Calculated properties

At the HSE06 level, Se substituting for As (next to 4 In) in In3Ga2As2Sb3 in C2 (1 in 6) shows a ΔE_sub of 0.2 eV.
According to r2SCAN, Tl substituting for In in TaRu2In in P4/mmm (1 in 8) has a ΔE_sub of 1.3 eV.
At the r2SCAN level, an O atom occupying a F lattice site (next to 1 V) in Cs₂VF₄ in I4/mmm, #139 (1 of 20 replaced) (remark: not the ground state; doubtful: the run may have ended in a false, metastable or unconverged electronic or spin state) shows a ΔE_sub of 1.8 eV.
According to HSE06+D3(BJ), an As atom occupying a S lattice site (site 3 of 3) in ZrSn₂S₃Se₃ in P3m1, #156 (1 of 12 replaced) (remark: doubtful: it includes the strain energy of another functional's geometry) has a ΔE_sub of 2.1 eV.